DFT results

SSe2Te3Zn6 (P31m, #157) | PBE0 (remark: doubtful: it includes the strain energy of another functional's geometry) | energy of mixing ΔE_mix (reference states: Zn2SeTe and Zn2STe, both in space group P3m1) -1.310 meV atom⁻¹
AlGaO3 (P-1, #2), Pb(Al) center, on 1 of 6 sublattice sites | DFT (PBEsol) | net magnetic moment of the simulation cell (spin only) 0.925 μB | maximum local spin moment 0.241 μB
vacancy-ordered double perovskite Br6K2Pt, (111)-oriented surface, 17.3 Å thick | PET-MAD-S 1.6 (machine-learned potential) | surface energy 0.08 J/m²
AlCu (P-6m2) | DFT (LDA) (remark: doubtful: it includes the strain energy of another functional's geometry) | E_form -0.13 eV per atom; vs measured: AlCu (C2/m): formation enthalpy = -9.8 kcal/mol (298 K)
bcc Mo, O(i)[0] center, 54 atoms per supercell, pure elements as reference | DFT (r2SCAN) (remark: doubtful) | energy of formation -0.10 eV
Cd2O4Sn (Pbam, #55), (010)-oriented surface, 5.0 Å thick | DFT (PBEsol) | electron affinity (EA) 4.77 eV
2H-S2Sn (P-3m1, #164) | DFT (LDA) (remark: doubtful: it includes the strain energy of another functional's geometry) | E_form -0.52 eV per atom; vs measured: formation enthalpy = -153.6 kJ/mol (hexagonal, 298.15 K)
O8SiSn2Ti (Pm, #6) | MACE-MPA-0 (machine-learned potential) (remark: doubtful: the cell and its end members may not have kept one structure) | energy of mixing ΔE_mix (reference states: SnSiO4 and SnTiO4, both in space group Pmn21) 6.210 meV atom⁻¹
NbP2Ta (Pc, #7), (010)-oriented surface, 14.1 Å thick | PET-OMat-S (machine-learned potential) | surface energy 2.23 J/m²
Cl6KRbTi (F-43m, #216), vanadium-for-titanium substitution, on 1 of 4 sublattice sites | WC | calculated maximum gap around the Fermi energy 1.118 eV | calculated HOMO-LUMO energy gap ΔE_HL 0.000 eV
BiSSbTe2 (R3m, #160), 2D sheet, 3 layers thick | PBE+D3(BJ) (remark: doubtful) | ionisation energy 4.06 eV
P2Se3 (P21/c), sheet, 2 layers | PBE+D4 | ionisation energy 5.28 eV
NaCl-type BiY | vdW-DF-cx | E_form -1.00 eV per atom; vs measured: formation enthalpy = -44 kcal/mol (NaCl type)
LiNbO3 (C2/c, #15), (001)-oriented surface, 9.8 Å thick | DFT (PBEsol) | ⟨d_NN⟩ 1.861 Å | slab thickness d between the centres of the outermost atoms 11.18 Å | shortest interatomic distance d_min 1.747 Å
MoSTe3W (P3m1, #156), Sb(Te) center (site 1 of 3), x_Sb = 8.33% | rev-vdW-DF2 (remark: doubtful: the moment doesn't fit the electron count, so bands are partly filled on this k-mesh) | net magnetic moment of the simulation cell (spin only) 0.622 μB | maximum local spin moment 0.068 μB
GeHfO8SiZr (I-4, #82) | MACE-MPA-0 (machine-learned potential) | arithmetic mean of the Voigt and Reuss shear moduli 90.70 GPa | modulus of elasticity (Hill average) 238.8 GPa | elastic tensor component C11 389.3 GPa | elastic tensor component C12 165.6 GPa | elastic tensor component C13 142.1 GPa | elastic tensor component C33 298.1 GPa
C2N2Ti2VZr (P2/m, #10) | MACE-MPA-0 (machine-learned potential) | average volume per atom 10.3 Å³ per atom
Al5AsP4 (Cm, #8), v(P)[0] center (site 1 of 2), calculated in a cell of 30 atoms | DFT (r2SCAN) | calculated maximum gap around the Fermi energy 0.793 eV | calculated HOMO-LUMO energy gap ΔE_HL 0.313 eV
inverse Heusler Fe2NiSi, (110)-oriented surface, 5.9 Å thick | DFT (PBEsol) | ⟨d_NN⟩ 2.369 Å | slab thickness d between the centres of the outermost atoms 4.065 Å | shortest interatomic distance d_min 2.328 Å
RbTlO (P4/nmm), (100) surface, 7.6 Å film | DFT (PBEsol) | ionisation energy 3.64 eV
B2 RuSc (Pm-3m, #221), (110)-oriented surface, 18.2 Å thick | DFT (r2SCAN) | workfunction 4.09 eV
BCoNi (Fmmm, #69), (110)-oriented surface, 3.6 Å thick | SevenNet-l3i5 (machine-learned potential) | surface energy 2.40 J/m²
F4Na2Pd (P21/c, #14) | DFT (PBEsol) | highest Γ-point phonon frequency of the simulation cell 522.5 1/cm
AlN2Sc (P4/mmm, #123), (110)-oriented surface, 4.3 Å thick | HSEsol | calculated minimum direct band gap 2.081 eV
BiI6La, La(Bi)[0] center in a sheet, 32 atoms per supercell, pure elements as reference | MACE-MPA-0+D3(BJ) (machine-learned potential) | energy of formation -4.10 eV
TiW (Cmmm, #65) | MACE-MPA-0 (machine-learned potential) | E_form -0.02 eV per atom
Bi2Sb2SeSTe4 (Cm) | PBE+D3 | energy of mixing ΔE_mix (reference states: BiSbSeTe2 and BiSbSTe2, both in space group Cm) 1.499 meV atom⁻¹
CSTa2 (R-3m, #166), (11-20)-oriented surface, 8.1 Å thick | DFT (PBE) | workfunction 4.15 eV
cuprite-type Ag2O, (111)-oriented surface, 11.1 Å thick | DFT (LDA) | calculated minimum direct band gap 0.282 eV; vs measured: bulk Ag2O (Pn-3m): band gap = 1.4 eV
HgSeTeZn (R3m, #160) | DFT (r2SCAN) (remark: doubtful: it includes the strain energy of another functional's geometry) | E_form -0.44 eV per atom
KNiS2 (C2/c), (001) surface, 10.2 Å film | AM05 | surface energy 0.56 J/m²
AlC2Nb4Ti (P-6m2, #187), (11-20)-oriented surface, 6.1 Å thick | DFT (PBEsol) | workfunction 3.53 eV